* a-In-Ga-O (cation ratio In:Ga = 3:1), In atom (neighbours O at 2.04, 2.14, 2.22 and 2.23 Å; nearest metal Ga at 3.17 Å; 1.97 Å from the defect) with the most spin in its sphere at an O vacancy (charge +1; the missing O was bonded to 4 In; nearest metals In at 2.0 Å, In at 2.3 Å, In at 2.6 Å, In at 3.4 Å and In at 3.9 Å): DFT-r2SCAN (remark: not checked against measurements; a learned potential made the glass; it may ionize in a larger cell; this method's Ga and In couplings were 30 to 70% too small in two measured radicals; the isotropic part lacks core polarization; this form is never the stable one in HSE06) isotropic part of the ¹¹⁵In hyperfine tensor 2037 MHz, weakest principal hyperfine coupling to the indium-115 nucleus 1972 MHz, ¹¹⁵In A-tensor principal value (middle by absolute value) 1976 MHz, principal value of A(¹¹⁵In) with the largest magnitude 2165 MHz